1. TiN(001)/HfO2(010)/TiN(001) heterostructure with HfO2 in the monoclinic phase, Hf atom (bonded to 7 O at 1.96 to 2.78 Å; 2.9 Å into the monoclinic HfO2(010) from the electrode's outer plane) in a stack: LAK ΔSCF on r2SCAN geometries (remark: atoms' shifts narrowly missed their lab check; one small model of the interface; the stack has a lower, rebuilt form; a final state screened by an electron from the metal, up to 1 eV under the poorly screened one; the oxide's binding energies are probably too high) difference of the Hf 4f binding energy from that of gaseous HfF4 (the solid's counted from the Fermi level, and the gas's from the vacuum level) -7.86 eV
2. W(110)/a-HfO2/W(110), Hf atom (bonded to 4 O at 2.00 to 2.04 Å and 1 W at 3.18 Å; 2.5 Å into the amorphous HfO2 from the electrode's outer plane) in a stack: r2SCAN ΔSCF (remark: atoms' shifts narrowly missed their lab check; one small model of the interface; the stack has a lower, rebuilt form; a final state screened by an electron from the metal, up to 1 eV under the poorly screened one; the oxide's binding energies are probably too high) difference of the Hf 4f binding energy from that of gaseous HfF4 (the solid's counted from the Fermi level, and the gas's from the vacuum level) -9.40 eV